Computed values

Compound; Space group; Functional; Result
BaLaGa4; P6/mmm; r2SCAN; ρλ along the c-axis 590.1 10⁻¹⁶ Ω m²
AlGeW6; Pm-3, cubic; PBEsol; mean atomic volume 15.1 Å^3/atom